TiNiP (Pnma) | DFT (r2SCAN) | resistivity at 300 K of a square wire 8 nm wide in r2SCAN: 76.8 μΩ cm
LiDy2Rh (No. 225) | DFT (r2SCAN) | resistivity at 300 K of a square wire 8 nm wide in r2SCAN: 31.1 μΩ cm
ScNiGa2 (No. 63) | DFT (r2SCAN) | resistivity at 300 K of a square wire 8 nm wide in r2SCAN: 24.9 μΩ cm
Ta2Se (No. 12) | DFT (r2SCAN) | resistivity at 300 K of a square wire 8 nm wide in r2SCAN: 82.6 μΩ cm
LiHfCdB3 (No. 164) | DFT (r2SCAN) | resistivity at 300 K of a square wire 8 nm wide in r2SCAN: 26.2 μΩ cm
ordered ZnGa0.25Al1.75 (No. 156) | DFT (r2SCAN) | resistivity at 300 K of a square wire 8 nm wide in r2SCAN: 10.3 μΩ cm
NiCuAl2 (Fm-3m) | DFT (r2SCAN) | resistivity at 300 K of a square wire 8 nm wide in r2SCAN: 15.7 μΩ cm
ScMg4Hf3Ir8 (No. 221) | DFT (r2SCAN) | resistivity at 300 K of a square wire 8 nm wide in r2SCAN: 17.5 μΩ cm